Simulation summary

At the r2SCAN shifted to the HSE06 gap level, Ba₂SrWN₄ (Pmn2₁) shows a refractive index along the a axis at 589 nm of 2.39, a refractive index nb at 589 nm of 2.40 and a refractive index nc at 589 nm of 2.36.
According to r2SCAN+rVV10, C₁₂H₁₆N₄NiO₄S (C2/c) has a heat of formation of -0.33 eV atom⁻¹.
According to r²SCAN, TiTaGaC (P6̄m2) has a ρλ product along the least favorable axis of 26.2 ×10⁻¹⁶ Ω m².
At the r2SCAN shifted to the HSE06 gap level, AmTiSbO₆ (P312) shows an index of refraction at 589 nm for light polarized perpendicular to the c-axis of 2.08 and a refractive index nc at 589 nm of 2.04.